Computed values

At the ωB97M-V//ωB97X-D3(BJ) level, the reaction RuI<sub>2</sub>(CO)⁺(g) → RuI<sub>2</sub>⁺(g) + CO(g) (remark: not checked against measurements; a ground state's spin is unsure) shows a D(0 K) of 1.75 eV.

At the ωB97M-V//ωB97X-D3(BJ) level, O loss from IO<sub>2</sub>⁺ to give IO⁺ in the gas phase (remark: not checked against measurements; spin-contaminated) shows a D(0 K) of 1.99 eV.

At the ωB97M-V//ωB97X-D3(BJ) level, loss of Br⁺ from gas-phase GaOBr⁺ leaving neutral GaO (remark: not checked against measurements) shows a D(0 K) of 4.90 eV.

At the ωB97M-V//ωB97X-D3(BJ) level, Br loss from SiCl<sub>2</sub>Br<sub>2</sub>⁺ to give SiCl<sub>2</sub>Br⁺ in the gas phase (remark: not checked against measurements) shows a D(0 K) of 1.08 eV.

At the ωB97M-V//ωB97X-D3(BJ) level, the gas-phase dissociation BF3(NHMe2)⁺ (in loosely held pieces) → BF2(NHMe2)⁺ + F (remark: not checked against measurements) shows a D(0 K) of 3.09 eV.

At the ωB97M-V//ωB97X-D3(BJ) level, the gas-phase dissociation Rh(OMe)3⁻ → Rh(OMe)2 + OCH3⁻ (remark: not checked against measurements) shows a D(0 K) of 2.64 eV.

At the ωB97M-V//ωB97X-D3(BJ) level, the gas-phase dissociation SnCl2(NMe2)2⁻ → SnCl(NMe2)2⁻ + Cl (remark: not checked against measurements) shows a D(0 K) of 2.51 eV.

According to ωB97M-V//ωB97X-D3(BJ), C<sub>2</sub>H<sub>4</sub>⁺ formation by elimination of neutral SiCl<sub>2</sub> from gas-phase SiCl<sub>2</sub>(C<sub>2</sub>H<sub>4</sub>)⁺ (remark: not checked against measurements) has a D(0 K) of 2.60 eV.

According to ωB97M-V//ωB97X-D3(BJ), the gas-phase dissociation Ir(thd)(CO)⁺ → Ir(thd) + CO⁺ (thd: 2,2,6,6-tetramethyl-3,5-heptanedionato) (remark: not checked against measurements) has a D(0 K) of 9.94 eV.

According to ωB97M-V//ωB97X-D3(BJ), the gas-phase dissociation MoO2MeCl⁻ → MoO2Me⁻ + Cl (remark: not checked against measurements; a ground state's spin is unsure) has a D(0 K) of 4.76 eV.

According to ωB97M-V//ωB97X-D3(BJ), the gas-phase dissociation Ir(iPr-amd)⁺ → Ir + iPr-amd⁺ (rearranged) (iPr-amd: N,N'-diisopropylacetamidinato) (remark: not checked against measurements; includes a large, rough spin-orbit shift) has a D(0 K) of 2.77 eV.

At the ωB97M-V//ωB97X-D3(BJ) level, the gas-phase dissociation SiMe2Et⁻ → SiMeEt + CH3⁻ (remark: not checked against measurements) shows a D(0 K) of 3.49 eV.

According to ωB97M-V//ωB97X-D3(BJ), the gas-phase dissociation AlH2Cl⁺ → AlHCl + H⁺ (remark: not checked against measurements) has a D(0 K) of 6.33 eV.

At the ωB97M-V//ωB97X-D3(BJ) level, the gas-phase dissociation InMe(SiMe3)⁻ → In(SiMe3)⁻ + CH3 (remark: not checked against measurements) shows a D(0 K) of 2.18 eV.

At the ωB97M-V//ωB97X-D3(BJ) level, anion dissociation (SiH<sub>2</sub>I⁻ → SiH<sub>2</sub> + I⁻, gas phase) (remark: not checked against measurements) shows a D(0 K) of 1.43 eV.

At the ωB97M-V//ωB97X-D3(BJ) level, the gas-phase dissociation CF3CH2OCF2CHF2⁻ (in loosely held pieces) → CHF2CF2OCHCF3⁻ + H (parent molecule: 1,1,2,2-tetrafluoroethyl 2,2,2-trifluoroethyl ether) (remark: not checked against measurements) shows a D(0 K) of 2.84 eV.